Calculated properties

formula, case, functional, remark, result
"t-Hf0.5Zr0.5O2 (101) slab in vacuum (P42/nmc, 5 cation layers)", "indexed using lattice parameters 3.6, 3.6 and 5.2 Å, Hf planes alternating with Zr planes, 4 additional peroxidic O per 45 Å² on each of the two surfaces", r2SCAN+rVV10, not checked against measurements; it may have no barrier to the lower form; only metastable, ⟨d_bond⟩ in cation layer 1 from the higher-E_vac face 2.149 Å; ⟨d_bond⟩ in cation layer 2 from the higher-E_vac face 2.140 Å; ⟨d_bond⟩ in cation layer 3 from the higher-E_vac face 2.137 Å; ⟨d_bond⟩ in cation layer 4 from the higher-E_vac face 2.118 Å; ⟨d_bond⟩ in cation layer 5 from the higher-E_vac face 2.147 Å
isolated slab with 5 metal-atom layers built from bulk P21/c ZrO2 in the (100) orientation, no adsorbates, r2SCAN+rVV10, not checked against measurements, ⟨d_bond⟩ in cation layer 1 from the higher-E_vac face 2.086 Å; ⟨d_bond⟩ in cation layer 2 from the higher-E_vac face 2.140 Å; ⟨d_bond⟩ in cation layer 3 from the higher-E_vac face 2.142 Å; ⟨d_bond⟩ in cation layer 4 from the higher-E_vac face 2.157 Å; ⟨d_bond⟩ in cation layer 5 from the higher-E_vac face 2.054 Å
"t-HfO2 (110) slab in vacuum (P42/nmc, 6 cation layers)", "Miller indices referred to a 3.6 × 3.6 × 5.2 Å cell, 1 HF adsorbed per 26 Å² surface cell on each side", r2SCAN+rVV10, not checked against measurements; it may have no barrier to the lower form; only metastable, "mean cation–anion bond length in cation layer 1 (numbered from the surface, average of the two faces) 2.109 Å; mean cation–anion bond length in cation layer 2 (numbered from the surface, average of the two faces) 2.161 Å; mean cation–anion bond length in cation layer 3 (numbered from the surface, average of the two faces) 2.143 Å"